DFT results

Crystal  Symmetry  Case  Theory  Result
MgLa₄Ag₂Zn  R3̄m, #166  fixed MgSc₄Ag₂Zn cell  r2SCAN+D3(BJ)  calculated band gap 0.0 eV
Li9BiSb2  Immm  -1.5% biaxial strain in the (001) plane  GLLB-SC  calculated smallest direct gap 1.470 eV